TiAuIn2 (P4/mmm, tetragonal) by DFT-PBEsol => electronic DOS in a window of about ±0.2 eV centered on the Fermi energy 0.557 states/eV per atom, ⟨v_F⟩ 4.269 10⁵ m/s, Hill-averaged shear modulus G_H 46.53 GPa, Hill Young's modulus E_H 122.7 GPa, elastic constant C11 162.7 GPa, elastic constant C12 86.43 GPa
ScRh2In (Fm-3m, cubic) by SG4 => electronic DOS in a window of about ±0.2 eV centered on the Fermi energy 0.227 states/eV per atom, ⟨v_F⟩ 4.614 10⁵ m/s
NiCu3Al2 (P-3m1, trigonal) by MS2 => electronic DOS in a window of about ±0.2 eV centered on the Fermi energy 0.514 states/eV per atom
La3AlO (Pm-3m, cubic), +2.25% [110]/[001] shear strain by optB88-vdW => electronic DOS in a window of about ±0.2 eV centered on the Fermi energy 0.527 states/eV per atom, total energy per atom referenced to zero strain 1.371 meV atom⁻¹, shear component of the stress tensor 0.754 GPa
CaRh3GaGe (P-6m2, hexagonal) by DFT-PBEsol (remark: doubtful) => electronic DOS in a window of about ±0.2 eV centered on the Fermi energy 0.575 states/eV per atom
1T-palladium diselenide, -2% strain applied along the [0001] axis by SCAN => electronic DOS in a window of about ±0.2 eV centered on the Fermi energy 0.365 states/eV per atom, ⟨v_F⟩ 5.145 10⁵ m/s
Pd2AgCu3 (P4/mmm, tetragonal) by DFT-HSE06 => electronic DOS in a window of about ±0.2 eV centered on the Fermi energy 0.164 states/eV per atom
RuCoAl (Cmcm, orthorhombic) by DFT-HSE06 => electronic DOS in a window of about ±0.2 eV centered on the Fermi energy 0.288 states/eV per atom, spin polarization near the Fermi level -12.54 %, maximum local spin moment 2.297 μ_B
RuRh2Pt (I-4m2, tetragonal), +1% strain applied along the [001] axis by WC => electronic DOS in a window of about ±0.2 eV centered on the Fermi energy 1.197 states/eV per atom, ⟨v_F⟩ 4.450 10⁵ m/s, total energy per atom referenced to zero strain 1.345 meV atom⁻¹, longitudinal stress in uniaxial tension (+) or compression (−) 3.337 GPa
ordered PtTeSe0.5S0.5 (Pm, monoclinic) by DFT-PBEsol (remark: doubtful: it relaxed to a cell whose proportions differ from the given one's by over 8%) => electronic DOS in a window of about ±0.2 eV centered on the Fermi energy 0.330 states/eV per atom, Hill-averaged shear modulus G_H 40.67 GPa, Hill Young's modulus E_H 102.3 GPa, Drude plasma energy ħω_p averaged over directions 3.235 eV, direction-averaged ρλ 25.77 10⁻¹⁶ Ω m², ν_H 0.258
CSi3 (P2/m, monoclinic) by optB86b-vdW => electronic DOS in a window of about ±0.2 eV centered on the Fermi energy 0.189 states/eV per atom
BaAg2Ge3 (P6/mmm, hexagonal) by optB88-vdW (remark: doubtful) => electronic DOS in a window of about ±0.2 eV centered on the Fermi energy 0.440 states/eV per atom